We ran PBEsol+DMFT on ordered Zr₀.₅Ti₀.₅N (R3̄m) and found that its calculated band gap is 0.00 eV. We ran PBEsol on Ag₂AuZr (I4/mmm) and found that its resistivity times mean free path, ρλ (mean over directions) is 12.80 10⁻¹⁶ Ω m², its resistivity times mean free path, ρλ (in the basal plane) is 10.96 10⁻¹⁶ Ω m², its resistivity times mean free path, ρλ (along c) is 19.26 10⁻¹⁶ Ω m², its Poisson's ratio (Hill average) is 0.362, its longitudinal speed of sound in a polycrystal is 4.124 km/s and its transverse speed of sound in a polycrystal is 1.917 km/s. When N₄NbRuZr₂ (Pmm2) is calculated with PBEsol, the energy of formation is -1.09 eV per atom. We ran r2SCAN on AlBN2 (Pmn21) (-1.5% biaxial strain in the (001) plane) and found that its energy relative to the unstrained cell is 7.514 meV/atom and its mean in-plane stress, positive in tension is -9.862 GPa. We ran LDA on NiO₆SeSr (P312) (at 2 gigapascals) (remark: doubtful) and found that its mean electronic relative permittivity is 5.804 and its long-wavelength refractive index (mean over directions) is 2.409. When Hf2TaSn (Cmcm) is calculated with HSE06, the calculated band gap is 0.00 eV. We ran HSE06 on MgNb₂Ni₃ (P4/mmm) and found that its lowest optical phonon at the zone centre (negative if imaginary) is 95.16 cm⁻¹. When AgBr₆Fr₂Lu (Fm3̄m) is calculated with PBEsol, the mean electron mass is 0.25 electron masses.